{"compound": "Si(100)-2×1 saturated with coadsorbed OH and H (one pair per dimer, all OH on one side of the row)", "system": "reaction O-H* + SiH3(NiPr2) → O-SiH3* + HNiPr2 (first ligand exchange), 1.18 nm² cell", "method": "r2SCAN+rVV10", "remark": "its k-points omit Γ, so the gap may be too wide", "energy of the slab's highest occupied state with respect to vacuum prior to reaction [eV]": -4.93, "slab ε_LUMO referenced to the vacuum level (before reaction) [eV]": -3.39, "highest occupied level of the slab relative to the vacuum level after the reaction and removal of any gaseous product [eV]": -4.98}